Simulation summary

Cu2CdSnSe2S2 in C2, H interstitial | HSE06 | charge-state transition level (0/+) referenced to the VBM: 0.86 eV | charge-state transition level (0/+) under the CBM: 0.00 eV
BeSiAsP in Cc, Si on the Be site | r2SCAN with HSE06 band edges (remark: further charges may be stable) | charge-state transition level (+/2+) referenced to the VBM: 1.36 eV | charge-state transition level (+/2+) under the CBM: 0.35 eV | charge-state transition level (0/+) referenced to the VBM: 1.67 eV | charge-state transition level (0/+) under the CBM: 0.04 eV